| Crystal | Symmetry | System | Functional | Result |
|---|---|---|---|---|
| NiPt3Cu8 | P-3m1 | - | DFT-HSE06 | density of states within about 0.4 eV of the Fermi energy 0.302 states/eV per atom |
| C6Nb2Ta3Ti | P3m1 | - | DFT-PBEsol | density of states within about 0.4 eV of the Fermi energy 0.322 states/eV per atom; GH 222.2 GPa; Young's modulus (Voigt–Reuss–Hill average) 541.9 GPa; C11 606.1 GPa; C12 164.5 GPa; C13 196.8 GPa |
| LaPt4Sr | C2/m | - | DFT-r2SCAN | density of states within about 0.4 eV of the Fermi energy 0.609 states/eV per atom; maximum zone-centre phonon frequency ω_max of the modelled cell 195.1 1/cm |
| Al3As4Ga | P2/m | - | DFT-HSE06 | density of states within about 0.4 eV of the Fermi energy 0.216 states/eV per atom |
| Au8NbTa | Cmmm | - | DFT-HSE06 | density of states within about 0.4 eV of the Fermi energy 0.377 states/eV per atom |
| MnPbSc | P63/mmc | - | PBEsol+SOC | density of states within about 0.4 eV of the Fermi energy 0.878 states/eV per atom; max. atomic spin moment ms 3.043 Bohr magnetons; largest absolute orbital contribution to an atom's magnetic moment 0.046 Bohr magnetons; mixing enthalpy with respect to P63/mmc Sc2Pb and P63/mmc Mn2Pb -134.8 meV atom⁻¹ |
| Sc2GeSe | C2/m | - | DFT-PBEsol | density of states within about 0.4 eV of the Fermi energy 0.289 states/eV per atom |
| GeSi5Sn4 | Imm2 | - | DFT (LDA) | density of states within about 0.4 eV of the Fermi energy 0.106 states/eV per atom |
| LaPd2As2 | Fmmm | - | DFT (LDA) | density of states within about 0.4 eV of the Fermi energy 0.348 states/eV per atom |
| Ga3In3N4Sb2 | P3m1 | - | DFT-r2SCAN | density of states within about 0.4 eV of the Fermi energy 0.184 states/eV per atom |
| Cr2MnMo3V6 | Cmmm | +2.4% uniaxial strain along [010] | AM05 | density of states within about 0.4 eV of the Fermi energy 0.791 states/eV per atom |
| Hf2SSe2Te | Pm | - | DFT (LDA) | density of states within about 0.4 eV of the Fermi energy 0.150 states/eV per atom |
| SrCoIn2 | Cmcm | - | v2-sregTM | density of states within about 0.4 eV of the Fermi energy 0.913 states/eV per atom |
| Al4Cu3Rh | Im-3m | - | DFT-PBEsol | density of states within about 0.4 eV of the Fermi energy 0.229 states/eV per atom; GH 59.95 GPa; Young's modulus (Voigt–Reuss–Hill average) 159.2 GPa; maximum zone-centre phonon frequency ω_max of the modelled cell 341.0 1/cm; ν_VRH 0.328 |
| ZrAuAl | P-6m2 | - | r2SCAN+SOC | density of states within about 0.4 eV of the Fermi energy 0.333 states/eV per atom |
| Pt2SOTe2 | Cm | - | rVV10 | density of states within about 0.4 eV of the Fermi energy 0.304 states/eV per atom; maximum zone-centre phonon frequency ω_max of the modelled cell 294.6 1/cm |